Simulation summary

1. fourth transition state in the aqueous cleavage of the Si-Si bond of SiF3-SiH2SiH3 (a cluster model of silicon) by OH⁻, 3 further explicit waters, etchant at 1 mol/L, associative path; at this point: 2 H transfers: ωB97M-V/SMD//B3LYP-D4 intrinsic atomic orbital charge on the central Si 2.10 e, intrinsic atomic orbital charge on the leaving Si -0.36 e